First-principles data

BeZnS2 in P3m1; HSE; calculated minimum direct band gap 4.535 eV